Simulation summary

Crystal & Symmetry & Functional & Volume [Å^3/atom] \\
\hline
YTe3 & Cmcm & r2SCAN+rVV10 & 30.0 \\